First-principles data

Calculations on SrPbHf<sub>2</sub>O<sub>6</sub> (Imm2) with BEEF-vdW yield a calculated bandgap energy of 3.6 eV.

Calculations on Ta<sub>4</sub>WMo (P4/mmm) with MS-PBEl yield an electronic density of states near the Fermi level (within about 0.2 eV) of 0.954 states/eV per atom.